First-principles data

At the HSE06 level, FeCo4Pt6Cu (Pmm2) (remark: doubtful: the cell isn't fully relaxed) shows a net magnetic moment μ of 1.2 μB/atom.